We ran r2SCAN+rVV10 on RhSbAs in P2_1/c and found that its bulk elastic modulus is 136 GPa. We ran r2SCAN on YBi5Ti3MoO18 in P1 and found that its bulk elastic modulus is 82 GPa.